ordered Ba0.5Sr0.5Sb2 in P-1, no. 2, m/n superlattice, m = 2, n = 2 by PET-OMat-S (machine-learned potential) => Hill-averaged shear modulus G_H 15.38 GPa, Young's modulus E in the Hill approximation 39.09 GPa, ν_VRH 0.271, isotropic aggregate V_P 2.929 km/s, polycrystalline transverse sound velocity 1.642 km/s, elastic Debye temperature θ_D 167.1 K
Pd2Pt2NiCu3 in P4/mmm, 2 + 2 superlattice by EAM (force field) => K_0 169 GPa